DFT results

Bi2 In2 P1 Sr2 [C2/m] by r²SCAN+rVV10 → real part of the dielectric constant at a wavelength of 633 nm 1.0, dielectric loss factor ε″ at 633 nm wavelength 12